r²SCAN-D4//ωB97X-D3(BJ) predicts that dissociative electron attachment to gas-phase BF(NH2) yielding F⁻ and B(NH2) (remark: not checked against measurements) has a thermochemical threshold energy at 0 K of 2.65 eV.